Compound  Space group  System  Functional  Average DOS within approximately ±0.4 eV of the Fermi level [states/eV per atom]
Ti4AuZnC2  P-6m2  C-site N (N(C)), 1 in 8  r²SCAN+SOC  0.608